DFT results

With r²SCAN, we obtain for SrAgP (#194) a B0 of 62 GPa.

Calculations on Mg3ZnO4 (#221) with r²SCAN yield a B0 of 173 GPa.

With r²SCAN, we obtain for Mg5Ag2 (#72) a B0 of 53 GPa.

Calculations on hcp Li (P63/mmc) with r²SCAN yield a B0 of 13 GPa. As measured, Li (bcc, Im-3m) has a bulk modulus of 11.6 GPa (298 K).

Calculations on Nd2Mn3Sb4S12 (#2) with r²SCAN yield a B0 of 42 GPa.

With r²SCAN, we obtain for AlNb3N4 (#221) a B0 of 296 GPa.

Calculations on Li6MgAl2 (#58) with r²SCAN yield a B0 of 28 GPa.

Calculations on VWMnCo9 (#160) with r²SCAN yield a B0 of 192 GPa.

With r²SCAN, we obtain for GdSnTe (#129) a B0 of 57 GPa.

With r2SCAN+rVV10, we obtain for Cu2BeSiS4 (I-4) a B0 of 97 GPa.

With r2SCAN+rVV10, we obtain for Hg3ZrTe2Cl6 (#14) a B0 of 22 GPa.

With r2SCAN+rVV10, we obtain for ScInS3 (I41/amd) a B0 of 60 GPa.

With r2SCAN+U, we obtain for K2Cu3Ge5O14 (P-1) a B0 of 62 GPa.

Calculations on columbite MgNb2O6 with r²SCAN yield a B0 of 150 GPa.

With r²SCAN, we obtain for CaPt4Si2 (#136) a B0 of 183 GPa.

With r²SCAN, we obtain for Mg3Ag (#194) a B0 of 53 GPa.